DFT results

We ran vdW-DF-cx on GeN₄Si₂ [Pm] and found that its conduction-band effective mass is 0.45 m0.
We ran RPBE on Cd₂STe₂Zn [P3m1] and found that its bulk modulus B is 36 GPa.
We ran SCAN on C₂HfSi [P3m1] and found that its formation enthalpy is -0.19 eV atom⁻¹.
We ran GW (G0W0 from PBE) on Al₃As₂Sb [P3m1] (+1.5% (101̄0) biaxial strain) and found that its theoretical band gap is 1.15 eV.
When CrAl2 [P6/mmm] is calculated with PET-OMat-S (machine-learned potential), the V/N is 13.8 Å³/atom.
When GeHfO₈TiZr [I4̄] (+2.4% (001) biaxial strain) is calculated with r²SCAN (remark: doubtful), the mh* (harmonic average over directions) is 2.403 m0.
We ran PBE on B2 caesium chloride (+1.5% (001) biaxial strain, out-of-plane dimension fixed) and found that its theoretical band gap is 4.87 eV. Measurements on unstrained CsCl (CsCl type, Pm-3m) find a band gap of 8.3 eV (mostly low-temperature values).
When AsIMg₂ [P3m1] (-0.75% (101̄0) biaxial strain) is calculated with PBEsol, the V/N is 26.1 Å³/atom.
We ran r²SCAN on AsNb₄P₃ [C2] (sheared by +3% between the [001] and [010] axes) (remark: doubtful) and found that its D(E) averaged from about 0.2 eV below to about 0.2 eV above EF is 0.098 states/eV per atom.
We ran LDA on Al₄SSeTe₂ [P3m1] and found that its lowest q = 0 optical phonon frequency ν_opt (minus sign if imaginary) is 21.60 1/cm.
We ran PET-OMat-S (machine-learned potential) on As₂Bi₂Nb₃Ta [Cm] (-1.5% (010) biaxial strain) and found that its V/N is 20.3 Å³/atom.
We ran LDA on In2B3N3As2 [R3m] and found that its theoretical band gap is 0.00 eV.
When GaIn₃Se₂Te₂ [P3m1] is calculated with PET-OMAD-S+D3(BJ) (machine-learned potential), the bulk modulus B is 33 GPa.
When AsFMgZn [P3m1] (P = 6 GPa) is calculated with PBEsol, the volume change is -10.04 %.
When MnTe2 [P63/mmc] is calculated with LDA (VWN) (remark: doubtful: it includes the strain energy of another functional's geometry), the structural energy difference relative to the Pa3̄ form is -10.74 meV per atom.
When AlBr₂P₂Sb [P2/m] (P = 2 GPa) is calculated with PBEsol, the V/N is 22.3 Å³/atom.